First-principles data

Zr2Ir [I4/mcm], Si substituting for Ir, 1 in 8 / GGA-PBEsol / average DOS within approximately ±0.4 eV of the Fermi level: 1.161 states/eV per atom